Computed values

- SrAs<sub>2</sub>O<sub>6</sub> (P6<sub>3</sub>/mcm), at 300 kelvin: r²SCAN median velocity of phonons carrying heat along the best-conducting direction 2.9 km/s, median relaxation time τ of the heat carriers in the direction of maximum thermal conductivity 13 ps
- AgInW<sub>2</sub>O<sub>8</sub> (silver indium tungsten oxide) (P2/c), at 600 kelvin: r²SCAN third-order force as a percentage of the second-order force for classical thermal displacements 20, four-phonon percentage of the total scattering rate of heat-carrying phonons 16, Wigner coherence term as a percentage of total κ<sub>L</sub> 38
- W<sub>3</sub>MoSe<sub>2</sub>S<sub>6</sub> (P-6m2): r2SCAN and r2SCAN+rVV10 (remark: signs depend on the cell's orientation) electronic contribution to the Pockels coefficient r<sub>22</sub> -0.19 pm/V
- C<sub>16</sub>H<sub>10</sub>CdN<sub>6</sub>S<sub>2</sub> (P-1): r2SCAN+rVV10 rms atomic displacement of cadmium per Cartesian direction at 298 K 0.145 angstrom, rms atomic displacement of carbon per Cartesian direction at 298 K 0.138 angstrom, rms atomic displacement of nitrogen per Cartesian direction at 298 K 0.157 angstrom, rms atomic displacement of hydrogen per Cartesian direction at 298 K 0.203 angstrom, rms atomic displacement of sulfur per Cartesian direction at 298 K 0.161 angstrom
- Li<sub>3</sub>CeSb<sub>2</sub> (P-3m1): r2SCAN and HSE06 highest polar longitudinal optical phonon frequency 375 cm^-1
- YbPdH3 (Pm-3m): r²SCAN rms atomic displacement of ytterbium per Cartesian direction at 298 K 0.092 angstrom, rms atomic displacement of palladium per Cartesian direction at 298 K 0.086 angstrom, rms atomic displacement of hydrogen per Cartesian direction at 298 K 0.169 angstrom
- mullite-type LaMn<sub>2</sub>O<sub>5</sub>, at 600 kelvin: r2SCAN+U lattice thermal conductivity κ<sub>L</sub> 5.3 W/(m·K), phonon thermal conductivity of the isotopically pure crystal 5.3 W/(m·K), κ<sub>ph</sub> with boundary scattering for 100 nm grains 3.7 W/(m·K), lattice thermal diffusivity α<sub>L</sub> 1.7 mm²/s, isochoric heat capacity Cv 3.19 MJ/(m³ K), heat-capacity-weighted phonon–phonon linewidth in per cent of frequency 2.3
- Co<sub>2</sub>(SeO<sub>3</sub>)F<sub>2</sub> (Pnma): r2SCAN+U calculated smallest valence-to-conduction band separation at the same k-point 3.73 eV
- Ba2BiVO6 (Cmc21): r²SCAN rms atomic displacement of barium per Cartesian direction at 0 K 0.041 angstrom, rms atomic displacement of bismuth per Cartesian direction at 0 K 0.034 angstrom, rms atomic displacement of vanadium per Cartesian direction at 0 K 0.043 angstrom, rms atomic displacement of oxygen per Cartesian direction at 0 K 0.068 angstrom
- Ba<sub>5</sub>Sm<sub>8</sub>Mn<sub>4</sub>O<sub>21</sub> (I4/m), at 600 kelvin: r2SCAN+U κ<sub>lat</sub> (a axis) 1.3 W/(m·K), κ<sub>L</sub>,b 1.3 W/(m·K), κ<sub>L</sub>,c 1.6 W/(m·K)
- Sr2CoO2Cl2 (I4/mmm): r2SCAN+U and HSE06 static dielectric constant ε<sub>0</sub> 10.6
- C4H7KO6 (Cc): r2SCAN and r2SCAN+rVV10 static dielectric constant ε<sub>0</sub> 4.6
- NiPdSi<sub>2</sub> (P2<sub>1</sub>/m), at 300 kelvin: r²SCAN (remark: metallic, and in good metals electrons carry most of the heat; the lattice part leaves out scattering by electrons, so may be too high) Wiedemann–Franz electronic thermal conductivity at 300 K 47 W/(m·K), lattice thermal conductivity κ<sub>L</sub> 6.1 W/(m·K), phonon thermal conductivity of the isotopically pure crystal 6.2 W/(m·K), κ<sub>ph</sub> with boundary scattering for 100 nm grains 4.0 W/(m·K), lattice thermal diffusivity α<sub>L</sub> 2.2 mm²/s, isochoric heat capacity Cv 2.76 MJ/(m³ K), heat-capacity-weighted phonon–phonon linewidth in per cent of frequency 1.5
- magnesiochromite (magnesium chromite): r2SCAN+U net spin moment 0.00 μB/atom
- Bi<sub>3</sub>InO<sub>6</sub> (R-3): r²SCAN F<sub>vib</sub>(50 K) 46 meV atom⁻¹, F<sub>vib</sub>(100 K) 42 meV atom⁻¹, F<sub>vib</sub>(200 K) 26 meV atom⁻¹, F<sub>vib</sub>(298 K) 1 meV atom⁻¹, F<sub>vib</sub>(600 K) -117 meV atom⁻¹, F<sub>vib</sub>(1000 K) -330 meV atom⁻¹
- BaBe<sub>2</sub>Si<sub>2</sub>O<sub>7</sub> (Pmn2<sub>1</sub>): r²SCAN (remark: signs depend on the cell's orientation) electro-optic tensor element r<sub>23</sub> 0.86 pm/V, electro-optic tensor element r<sub>42</sub> 0.76 pm/V, electro-optic tensor element r<sub>13</sub> 0.59 pm/V, electro-optic tensor element r<sub>33</sub> -0.30 pm/V, electro-optic tensor element r<sub>51</sub> 0.21 pm/V